* Pd3Ge [I4/mcm], Ag substituting for Pd (13-fold site), 1 in 24: DFT (r2SCAN) substitution energy E_sub 0.72 eV
* TaTe₂Br₂ [C2/m], I atom occupying a Te lattice site (I_{Te}) (4-fold site), site fraction 1/16: rVV10 substitution energy E_sub -0.33 eV
* (010) Ti₃Se surface [Cmcm], 9.4-Å-thick slab: DFT-LDA (remark: doubtful: it includes the strain energy of another functional's geometry) surface energy 2.22 J m⁻²
* ZnLi₂GeS₄ [Pc]: DD-RSH-CAM computed largest eigenvalue gap in the neighborhood of the Fermi level 4.766 eV, computed energy of the lowest unoccupied state relative to the highest occupied state 4.766 eV [experiment: band gap 3.49 eV (β, monoclinic)]
* PtRh₂Nb [P4/mmm], neutral missing Pt atom (v_{Pt}), supercell of 32 atoms: optB86b-vdW electronic DOS in a window of about ±0.4 eV centered on the Fermi energy 0.614 states/eV per atom
* AlCo₂Mn, (110) thin film, thickness ≈ 10 Å, Zn substituted for the outermost Al: DFT (r2SCAN) magnetic moment per atom 1.36 μB/atom
* HfZrTi2Se8 [C2/m]: r²SCAN+rVV10 formation energy from the elements -1.42 eV per atom
* (010) Al₃GaInSb₅ surface [Imm2], 8.8-Å-thick slab: DFT-LDA CBM depth below vacuum 4.16 eV
* ZnYSbO [P4/nmm]: MACE-MPA-0 (machine-learned potential) C44 14.15 GPa, Hill-averaged Poisson ratio 0.370
* (11-20) Ag₃Au₂La₄ surface [P-3m1], 10.2-Å-thick slab: DFT (r2SCAN) computed E_gap 0.00 eV
* (010) Nb₇Ta₂ surface [C2/m], 7.0-Å-thick slab: hybrid DFT (HSE06) computed E_gap 0.00 eV
* palladium, Sb at a substitutional site (Sb_{Pd}), site fraction 1/27: DFT (PBEsol) substitution energy E_sub -2.07 eV